Simulation summary

Bi2RuTiO6 (R-3, rhombohedral) by PET-OMat-S (machine-learned potential) → shear modulus (Hill average) 57.85 GPa, Young's modulus (Hill average) 151.7 GPa, Poisson's ratio (Hill average) 0.311, longitudinal speed of sound in a polycrystal 4.863 km/s, transverse speed of sound in a polycrystal 2.547 km/s, elastic Debye temperature 367.0 K
CdCo3O4 (P3m1, trigonal) by PET-OMat-S (machine-learned potential) → shear modulus (Hill average) 23.26 GPa, Young's modulus (Hill average) 65.31 GPa, elastic constant C11 140.3 GPa, elastic constant C12 97.77 GPa, elastic constant C13 92.41 GPa, elastic constant C33 177.6 GPa
B2AsSb (P-4m2, tetragonal) by MACE-MPA-0 (machine-learned potential) → shear modulus (Hill average) 56.07 GPa, Young's modulus (Hill average) 146.9 GPa, elastic constant C11 204.1 GPa, elastic constant C12 69.39 GPa, elastic constant C13 105.4 GPa, elastic constant C33 195.7 GPa
CoPt2Si6 (P-3m1, trigonal) by PET-OMat-S (machine-learned potential) → shear modulus (Hill average) 33.11 GPa, Young's modulus (Hill average) 92.53 GPa, elastic constant C11 203.4 GPa, elastic constant C12 113.1 GPa, elastic constant C13 126.4 GPa, elastic constant C33 216.4 GPa
ordered Ta0.5Nb0.5C (Pmm2, orthorhombic) by PET-OMAD-S (machine-learned potential) → shear modulus (Hill average) 118.9 GPa, Young's modulus (Hill average) 310.1 GPa, Poisson's ratio (Hill average) 0.304, longitudinal speed of sound in a polycrystal 6.215 km/s, transverse speed of sound in a polycrystal 3.300 km/s, elastic Debye temperature 488.9 K
Pb2GeSiO8 (Pmmm, orthorhombic) by SevenNet-l3i5 (machine-learned potential) → shear modulus (Hill average) 73.66 GPa, Young's modulus (Hill average) 190.0 GPa, Poisson's ratio (Hill average) 0.290, longitudinal speed of sound in a polycrystal 5.704 km/s, transverse speed of sound in a polycrystal 3.103 km/s, elastic Debye temperature 454.8 K
CuCo3 (P4/mmm) by EAM (force field) → shear modulus (Hill average) 61.15 GPa, Young's modulus (Hill average) 162.5 GPa, elastic constant C11 269.8 GPa, elastic constant C12 70.70 GPa, elastic constant C13 136.3 GPa, elastic constant C33 198.1 GPa
Al3BAs4 (P-43m, cubic) by r2SCAN+D4 → shear modulus (Hill average) 55.34 GPa, Young's modulus (Hill average) 137.0 GPa, elastic constant C11 140.3 GPa, elastic constant C12 60.49 GPa, elastic constant C44 68.90 GPa
PbSi5C6 (P3m1, trigonal) by MACE-MPA-0 (machine-learned potential) → shear modulus (Hill average) 117.7 GPa, Young's modulus (Hill average) 296.2 GPa, elastic constant C11 390.8 GPa, elastic constant C12 100.5 GPa, elastic constant C13 107.0 GPa, elastic constant C33 432.5 GPa
Ge7C (P-43m, cubic) by SevenNet-l3i5 (machine-learned potential) → shear modulus (Hill average) 19.66 GPa, Young's modulus (Hill average) 53.32 GPa, elastic constant C11 81.95 GPa, elastic constant C12 51.76 GPa, elastic constant C44 23.46 GPa
Cr2Nb3N5 (P-6m2) by PET-OMat-S (machine-learned potential) → shear modulus (Hill average) 156.4 GPa, Young's modulus (Hill average) 391.3 GPa, elastic constant C11 478.1 GPa, elastic constant C12 132.1 GPa, elastic constant C13 116.7 GPa, elastic constant C33 692.2 GPa
W2V2Ge3Si5 (Pm, monoclinic) by PET-MAD-S 1.6 (machine-learned potential) → shear modulus (Hill average) 146.6 GPa, Young's modulus (Hill average) 345.1 GPa, Poisson's ratio (Hill average) 0.177, longitudinal speed of sound in a polycrystal 6.648 km/s, transverse speed of sound in a polycrystal 4.166 km/s, elastic Debye temperature 572.8 K
Sc6Cr2CN (Fm-3m, cubic) by PET-OMat-S (machine-learned potential) → shear modulus (Hill average) 50.39 GPa, Young's modulus (Hill average) 129.9 GPa, elastic constant C11 170.8 GPa, elastic constant C12 68.62 GPa, elastic constant C44 49.92 GPa
cadmium aluminate (Imma, orthorhombic) by SevenNet-l3i5 (machine-learned potential) → shear modulus (Hill average) 75.76 GPa, Young's modulus (Hill average) 200.2 GPa, energy relative to the Cmcm structure 83.38 meV/atom, Poisson's ratio (Hill average) 0.321, longitudinal speed of sound in a polycrystal 7.592 km/s, transverse speed of sound in a polycrystal 3.896 km/s
PtCu5 (P-3m1, trigonal) by MACE-MPA-0 (machine-learned potential) → shear modulus (Hill average) 58.09 GPa, Young's modulus (Hill average) 154.7 GPa, elastic constant C11 263.1 GPa, elastic constant C12 117.4 GPa, elastic constant C13 92.90 GPa, elastic constant C33 245.4 GPa
Fe2CoPt (Cmmm, orthorhombic) by EAM (force field) → shear modulus (Hill average) 43.91 GPa, Young's modulus (Hill average) 121.3 GPa, Poisson's ratio (Hill average) 0.382, longitudinal speed of sound in a polycrystal 4.246 km/s, transverse speed of sound in a polycrystal 1.857 km/s, elastic Debye temperature 273.2 K